Simulation summary

* SiGe (F-43m), recoiling Ge atom, bonded to 4 Si, 144-atom cell at 0 K, kicked along [0.17 -1 0.01], 48° from pointing at a bonded neighbour, on a line that passes 1.6 Å from the Si atom 4.3 Å ahead, one trajectory after a recoil of 18.8 eV: r²SCAN molecular dynamics ΔE_pot at 6.12 fs (relative to the pristine crystal) 1.09 eV, ΔE_pot at 7.76 fs (relative to the pristine crystal) 1.66 eV, ΔE_pot at 12.87 fs (relative to the pristine crystal) 3.47 eV, ΔE_pot at 18.37 fs (relative to the pristine crystal) 4.65 eV, ΔE_pot at 26.3 fs (relative to the pristine crystal) 5.64 eV, ΔE_pot at 39.11 fs (relative to the pristine crystal) 7.39 eV